Simulation summary

* YTlSSe (P63mc), (11-20) surface, 10.1 Å film: PBEsol ionization potential 4.25 eV
* Cd3Hg2Te5(100) surface (No. 44), film thickness 9.2 Å: PBEsol ionization potential 5.11 eV
* FrGaP(100) surface (No. 71), film thickness 7.7 Å: r2SCAN+SOC ionization potential 2.61 eV
* Pb3SnS4 (P21/m), (010) surface, 6.2 Å film: r2SCAN ionization potential 4.49 eV
* Sr2Cu2ZnO2S2(100) surface (No. 139), film thickness 4.0 Å: PBEsol ionization potential 2.12 eV
* MnSbSe2Br(010) surface (No. 62), film thickness 7.9 Å: r2SCAN (remark: not the ground state) ionization potential 5.51 eV
* Li2HgHF6 (C2/m), (100) surface, 11.2 Å film: HSE03+SOC ionization potential 8.10 eV
* InGeS3, nanosheet: PBEsol ionization potential 5.61 eV
* In4AlN5 (I-4m2), (100) surface, 5.1 Å film: PBEsol (remark: doubtful: the cells may differ in a second way, such as a distortion that only some of them made, so their differences needn't come from the stated change) ionization potential 5.12 eV
* GaAl2As3 (P63mc), (10-10) surface, 3.5 Å film: PBEsol ionization potential 5.52 eV
* Hf2SSe3 (No. 31), nanosheet, 1 layer thick: optB88-vdW (remark: doubtful) ionization potential 5.92 eV
* HoOH(110) surface (No. 216), film thickness 3.7 Å: HISS ionization potential 5.99 eV
* RbLiSe(100) surface (No. 129), film thickness 16.0 Å: HSE06 ionization potential 4.54 eV
* Ca2AlBiO6(010) surface (No. 14), film thickness 8.4 Å: r2SCAN ionization potential 6.05 eV
* La2YIn3Te6(010) surface (No. 12), film thickness 20.0 Å: LDA ionization potential 3.84 eV
* Ga3P2As (Cc), (010) surface, 5.8 Å film: r2SCAN+D4 ionization potential 5.52 eV
* KLiO (Cmce), (001) surface, 12.8 Å film: LDA ionization potential 4.45 eV
* In5PAs3Sb(010) surface (No. 44), film thickness 8.7 Å: r2SCAN ionization potential 4.92 eV
* CaAg2GeS4(100) surface (No. 23), film thickness 6.8 Å: BEEF-vdW ionization potential 6.05 eV
* PbBrI(001) surface (No. 62), film thickness 10.6 Å: rMS-RPBEl ionization potential 6.43 eV
* Ga3NP2(100) surface (No. 119), film thickness 7.3 Å: PBEsol+D3(BJ) ionization potential 4.94 eV
* SiP, Ge substituting for Si in a sheet, 1 in 32: r2SCAN+rVV10 ionization potential 6.21 eV
* RbAuSeS2(100) surface (No. 15), film thickness 12.1 Å: HSE06 (remark: doubtful: the cells may differ in a second way, such as a distortion that only some of them made, so their differences needn't come from the stated change) ionization potential 5.55 eV
* Ca2MgO3(001) surface (No. 71), film thickness 9.8 Å: PBEsol ionization potential 3.42 eV
* CsCuF3 (P4/mbm), (101) surface, 8.4 Å film: r2SCAN+D3(BJ) ionization potential 6.04 eV
* Li2O (P42/mnm), (001) surface, 13.8 Å film: r2SCAN ionization potential 5.05 eV
* B2NP(100) surface (No. 31), film thickness 7.2 Å: r2SCAN+D3(BJ)-ATM ionization potential 5.88 eV
* In4Se3S (No. 6), nanosheet, 2-layer stack: LDA (remark: doubtful) ionization potential 5.75 eV
* In2TeS (No. 160), nanosheet, 1 layer thick: LDA (remark: doubtful) ionization potential 5.86 eV
* InTe(101) surface (No. 140), film thickness 8.1 Å: PBEsol ionization potential 4.28 eV
* InGaSb2 (Pmc21), (110) surface, 3.9 Å film: PBEsol ionization potential 4.91 eV
* Ca2SCl2 (R-3m), sheet, 3 layers: r2SCAN+D3(BJ) ionization potential 7.39 eV